DFT results

HSE06 hybrid DFT gives a peroxide center from intrinsic hole trapping (q = +2) in amorphous indium-gallium-zinc oxide with a metal atom ratio of 2:1:3 (on atoms within a few Å of an O site at the top of the valence band, originally bonded to Zn at 1.89 Å, Zn at 1.92 Å, Zn at 1.96 Å, In at 2.11 Å) (remark: a learned potential made the glass; not checked against measurements, and a related check on crystals missed; a single hole may be bound too weakly; one site in one model) an effective two-electron correlation energy (U_eff) of -1.26 eV.
r²SCAN-D4//ωB97X-D3(BJ) predicts that the F-loss channel forming BI₂⁻ in DEA to gaseous BFI₂ (remark: not checked against measurements) has a thermochemical threshold at 0 K of 5.06 eV.
rev-vdW-DF2//r²SCAN+rVV10 predicts that α-cristobalite SiO₂(101) (4.9 single silanols per nm²) with adsorbed BCl₃ (coverage 0.61 per nm², intact) (remark: the same calculation in r2SCAN+rVV10 missed its lab check) has an electronic adsorption energy ΔE_ads, exothermic negative of -0.58 eV.
PBEsol on HSE06 geometries gives a C dangling bond (backed by three C, a C on a Si site of the top layer) (charge 0; spin moment 1 μB; 1.1 Å into the 4H-SiC from the interface at the Si face (0001) of 4H-SiC; nearest its centre are C at 0.0 Å, C at 1.6 Å and C at 1.6 Å) in a stack of SiO₂ on the polar planes of SiC (4H polytype, model 4) (remark: atoms' shifts narrowly missed their lab check; one small model of the interface) an average initial-state O 1s BE shift due to the defect for 2 atoms 3.6 Å from its center of -0.03 eV and an initial-state C 1s binding energy shift due to the defect, for a single atom 3.6 Å from the defect centre of 0.02 eV.
transition-state theory on ωB97M-V//r²SCAN+rVV10 gives the reaction PH2(tBu) → PH(tBu)* + H* (PH2(tBu) = (tert-butyl)phosphine) on amorphous HfO₂ with 6.7 OH/nm² (1.19 nm² cell, gas at 10 Pa) (remark: r2SCAN+rVV10 missed its lab check on sticking probabilities; from a constrained structure, not a true saddle; one patch of a glass that a learned potential made; with estimated vibrations) a decadic logarithm of the rate coefficient in s⁻¹ for reaction out of the adsorbed state at 250 °C of -8.5.
optB88-vdW//r²SCAN+rVV10 predicts that the reaction RuO4 → RuO4* (between the inhibitors) at a full inhibitor layer of butylamine (bound by BuNH2 → C4H10N* + ½ H2; 6.1 per nm²) on bare Cu(111) surface (1.48 nm² cell) (remark: not checked against measurements; the adsorbed precursor is ionized, so this holds only at about one per cell; the top may be a constrained point on the way into the layer) has a ΔE‡ (from the adsorbed state) of 1.70 eV.
r²SCAN+rVV10//rev-vdW-DF2 gives the Al(C₂H₅)₂ + Ta(CH₃)₃Cl₂ → Al(C₂H₅)₂Cl + Ta(CH₃)₃Cl reaction with all species adsorbed on Al-terminated Al₃Ta(110) (remark: this method puts whole depositions too far uphill; an adsorbed state has a lower form, perhaps behind a barrier) a ΔE_rxn (species adsorbed separately) of -2.41 eV.
r²SCAN+rVV10 gives perovskite CaZrO3 ((001) film at +2% biaxial strain, space group P21/m) (remark: not checked against measurements) an average bond length at the Ca sites of 2.465 Å, a shortest nearest-neighbour bond length at Ca sites of 2.343 Å, an effective coordination number of Ca of 6.2, a largest Ca displacement magnitude u_max from ideal positions of 0.31 Å, an average bond length at the Zr sites of 2.111 Å and a shortest nearest-neighbour bond length at Zr sites of 2.077 Å.
PBEsol + transition-state theory with r²SCAN vibrations gives the Si adatom on the terminating Si layer of C49-structured HfSi₂(021) (ideal cut) (remark: the same calculation in r2SCAN missed its lab check on pure metals' adatoms; a lower path may exist; another, rearranged cut of this plane is lower; this ideal face wouldn't be stable in equilibrium) a decimal logarithm of the defect diffusivity in cm²/s for surface migration across [100] at 300 °C of -12.2.
ωB97M-V/C-PCM//B3LYP-D4 gives the aqueous cleavage of the Si-Sb bond of SiH2(OH)-SbH2 (a cluster model of antimony-doped silicon) by water (3 further explicit waters, in pure water, direct path with no adduct) (remark: this method missed its lab check) a ΔG_RC relative to isolated reactants (T = 25 °C) of 19.8 kJ/mol, a G_rel(TS1) for Si-O formation, Si-Sb scission and H transfer (T = 25 °C, separated reactants = 0) of 59.2 kJ/mol, a relative Gibbs energy ΔG of the intermediate (bond cleaved, incoming group bound to the central atom, 25 °C, separated reactants as zero) of 39.7 kJ/mol, a Gibbs free energy of the second transition state (H transfer) relative to the separated reactants at 25 °C of 36.8 kJ/mol and a ΔG of the product complex vs. separated reactants (25 °C) of -55.6 kJ/mol.
one-shot HSE06 on r²SCAN+rVV10 orbitals and geometries gives a free-standing (101) film of 6 cation layers cut from rutile (P42/mnm) GeO2 (2×1 cell, with 5 H2O taken up on each face per 46 Å² cell) (remark: not checked against measurements; some molecules are loosely bound and turn easily; sensitive to the arrangement of H; the k-mesh can miss a band edge) a χ (bulk CBM, two-surface average) of 4.17 eV.
ωB97M-V//ωB97X-D3(BJ) gives the gas-phase dissociation WCl2Br3 → WClBr3 + Cl (remark: not checked against measurements) a bond strength (BDE, 0 K) of 2.57 eV.
r²SCAN+rVV10 on rescaled rev-vdW-DF2 geometries gives the Ge_Mo defect 1.4 Å below the Mo(100) surface (remark: the same calculation in rev-vdW-DF2 missed its lab check on pure metals; run without spin, though it may be magnetic) an E_sub (Ge replacing Mo, solid Ge and Mo as references) of 0.36 eV and an E_seg (vs. equivalent site 4.6 Å deep, negative when this site is preferred) of -0.01 eV.
r²SCAN-D4//ωB97X-D3(BJ) predicts that the process GeCl₄(g) + e⁻ → GeCl₃(g) + Cl⁺(g) + 2e⁻ (remark: not checked against measurements) has a thermochemical threshold at 0 K of 16.71 eV.
r²SCAN+rVV10//rev-vdW-DF2 gives CH₃CCH on Ru(101̄5) (remark: the same calculation in rev-vdW-DF2 missed its lab check) an adsorbate binding energy (negative = attractive) of -3.56 eV and a formation energy (reference species: CH₄(g), H₂(g)) of 1.75 eV.
r2SCAN meta-GGA gives an O atom (bonded to 2 In and 1 Ga; 3.17 Å from the defect) at interstitial H (charge -1; as H on metal; nearest metals In at 1.7 Å, In at 2.0 Å, Ga at 3.2 Å, Ga at 3.5 Å and In at 3.5 Å) in amorphous In-Ga-O with In:Ga = 1:1 (remark: such values missed their lab check; a learned potential made the glass; usually not the lowest form at this charge; includes a lasting rearrangement of the glass) a nuclear quadrupole coupling constant C_Q of ¹⁷O of 5.17 MHz and a η_Q of 0.11.
RPBE on r²SCAN geometries predicts that Te substituting for Ir at the unstable stacking fault for 1/6[112̄] slip on (111) in iridium (Ir) (space group Fm3̄m) (remark: not checked against measurements) has a segregation energy at the site closest to the fault plane (negative = bound) of -0.499 eV.
PBE0-D3(BJ)//ωB97X-D3(BJ) predicts that vapor-phase Co(CO)(NO)(N₂) splitting into neutral Co(NO)(N₂) and CO fragments (remark: not checked against measurements) has a bond strength (BDE, 0 K) of 1.50 eV.
r2SCAN meta-GGA predicts that an In atom (neighbours O at 2.04, 2.07, 2.07 and 2.12 Å; nearest metal Zn at 3.23 Å; 2.21 Å from the defect) at an O vacancy (charge +2; the missing O was bonded to 3 In and 1 Zn; nearest metals In at 2.2 Å, In at 2.6 Å, Zn at 2.7 Å, In at 2.7 Å and In at 3.3 Å) in amorphous 2:1:1 indium-gallium-zinc oxide (remark: such values missed their lab check, which had only other elements; a learned potential made the glass; includes a lasting rearrangement of the glass) has a ¹¹⁵In quadrupolar coupling constant C_Q of 298 MHz and a η_Q of 0.27.
RPBE//rev-vdW-DF2 gives Al(CH3)3 adsorbed on Al-terminated θ-CuAl2(001) precovered with 15.7 Al per nm² (1.46 nm² cell) (remark: the same calculation in rev-vdW-DF2 missed its lab check on clean surfaces; the surface itself rearranges; an adsorbed state may be short-lived) an adsorbate binding energy (negative = attractive) of -0.03 eV and a shift in adsorption energy vs. the clean surface (positive if weaker) of 0.18 eV.
DD-r²SCAN predicts that interstitial F in diamond cubic Si (space group Fd-3m) (in its lowest form at each charge) has a (+/-) defect level above the top of the valence band of 0.77 eV, a ∂(ε(+1/-1) − E_VBM)/∂P of -25 meV/GPa and a pressure coefficient of the (+1/-1) transition level relative to the conduction band, as depth below the CBM of 8 meV/GPa.
HSE06 on r²SCAN geometries predicts that a Ga atom (bonded to 4 O; 3.86 Å from the defect) at an O vacancy holding two H (charge 0; as two H on metals; the missing O was bonded to 1 In, 1 Ga and 1 Zn; nearest metals Zn at 2.6 Å, In at 2.6 Å, Ga at 2.7 Å, Zn at 2.9 Å and Zn at 3.2 Å) in InGaZnO₄ (amorphous, low density, 5.53 g/cm³) (remark: such values missed their lab check; a learned potential made the glass) has a ⁷¹Ga quadrupole coupling constant (C_Q) of 14.4 MHz.
r²SCAN+rVV10 gives the etch step *Pt + *O → PtO(g) (the Pt is an adatom, and takes O from the terrace) on Pt(111) with 0.9 O per nm² on its terrace (1.07 nm² cell) (remark: not checked against measurements; its electronic state is in doubt; the product is barely a minimum) a reverse activation barrier relative to the adsorbed products of 0.02 eV.
r2SCAN meta-GGA gives a-WN (without spin) (remark: a learned potential made the glass) a mean Bader charge q(N) of -1.47 e and a mean Bader charge q(W) of 1.47 e.
HSE06 hybrid DFT gives tellurium atom replacing sulfur in a free-standing 1T-SnS₂ monolayer (remark: such sites, shapes and spins missed their lab check) a μ_spin, net, at charge 0 of 0.0 μB, a shortest Te–Sn interatomic distance at charge 0 of 2.87 Å and a Bader partial charge on the Te atom, cell charge 0 of -0.43 e.
transition-state theory with Eckart tunneling on PBE0-D3(BJ)//ωB97X-D3(BJ) predicts that the gas-phase abstraction Ir(MeCp)(chd) + CH3 → Ir(cyclo[CH2CHCHCHCHCH])(MeCp) + CH4 (chd: 1,3-cyclohexadiene) (remark: not checked against measurements) has a log10(k_∞/cm³ molecule⁻¹ s⁻¹) at 100 °C of -15.9, a log10(k_∞/cm³ molecule⁻¹ s⁻¹) at 200 °C of -15.4, a log10(k_∞/cm³ molecule⁻¹ s⁻¹) at 300 °C of -15.1 and a log10(k_∞/cm³ molecule⁻¹ s⁻¹) at 400 °C of -14.8.
r²SCAN+rVV10 with HSE06 band edges gives S at the Se position in 2H-molybdenum diselenide (with the pure elements as reservoirs) (remark: not checked against measurements) a defect formation energy E^f for a mid-gap Fermi level of -0.34 eV and a most stable charge state with the Fermi level at midgap of 0.00 e.
r2SCAN meta-GGA gives a Zn atom (bonded to 4 O at 1.91 to 2.03 Å) (the higher in coupling of 2 such) in amorphous 3:1:1 indium-gallium-zinc oxide (defect-free, quenched sample 1) (remark: such values missed their lab check; a learned potential made the glass; the sign means little, as η is near 1) a QCC C_Q for Zn-67 of -15.4 MHz and a η_Q of 0.98.
PBEsol ΔSCF on r²SCAN+rVV10 geometries gives an N atom (in C3H10NSi; bonded to H and Si, and to Ta of the surface) of reacted SiMe3(NHSiMe3) (split into C3H10NSi (on Ta) and C3H9Si (on Ta)) on distorted form of the adsorbate-free c-TaN(100) surface (coverage 0.65 per nm²) (remark: not checked against measurements; the thin slab distorts; the surface is metastable, as it has a lower form; the slab is probably too thin, so it may be 0.4 eV off; other products may be lower) a core-level N 1s binding-energy shift (relative to N bonded to H and 2 Si in gaseous SiMe3(NHSiMe3), after adding the adsorbate-free surface's work function) of -2.38 eV.
HSE06+rVV10 on r²SCAN+rVV10 geometries predicts that one iridium atom on free-standing graphene with a double vacancy whose 4 edge atoms are replaced by oxygen (remark: not checked against measurements; a lower state that displaces an atom of the sheet isn't counted) has a penetration barrier through the sheet from the most stable site of 2.02 eV.
RPBE//r²SCAN+rVV10 gives the etch step HCl(g) → Cl (on 3 Ta) + H (on 3 Ta) (HCl breaking its H-Cl bond) on bare Ta(110) surface (1.23 nm² cell) (remark: not checked against measurements) an energy of the product relative to the separated reactants of -2.84 eV.
detailed balance with unit sticking on rev-vdW-DF2 gives SiF2I2 adsorbed on Si-terminated NiSi2(111) (remark: this method missed its lab check on binding energies) a log10 of the desorption rate constant in s⁻¹ at 200 °C of 12.5, a log10 of the desorption rate constant in s⁻¹ at 300 °C of 13.2 and a log10 of the desorption rate constant in s⁻¹ at 400 °C of 13.7.